Simulation summary

[WC] Li2NbSe2 (#115): formation energy = -0.6 eV per atom
[PBE] TiHfC2 (#186): formation energy = -0.4 eV per atom
[PBE+D3(BJ)] Cu2HgSiSe4 (#82) (remark: doubtful: it includes the strain energy of another functional's geometry): formation energy = -0.2 eV per atom
[PBE] Si2P2O (#36) (remark: doubtful: it includes the strain energy of another functional's geometry): formation energy = -0.8 eV per atom
[PBEsol] AlB4N3As2 (#8): formation energy = -0.4 eV per atom
[PBE+U] FeSO4F (C2/c): formation energy = -2.0 eV per atom
[optB88-vdW] RuCuAl4 (#65): formation energy = -0.3 eV per atom
[MACE-MPA-0 (machine-learned potential)] Cd6S3Se2Te (#156): formation energy = -0.6 eV per atom
[PBEsol] DyHf2Zr (#25): formation energy = 0.1 eV per atom
[PBE+U] Eu3PdNiAg (#11): formation energy = -0.3 eV per atom
[PBE] LaBi2FeO6 (R3) (remark: doubtful: it includes the strain energy of another functional's geometry): formation energy = -1.6 eV per atom
[PBEsol] TaNb3N4 (#25): formation energy = -1.5 eV per atom